Calculated properties

HSE06 at r²SCAN's lattice gives a native O interstitial in bixbyite indium oxide (charge +2, C1 symmetry, local vibrational mode: the 2nd highest of 2, an asymmetric O-O-O stretch) (remark: its lab check passed, but had no case like this) a harmonic frequency ω of 932 cm-1.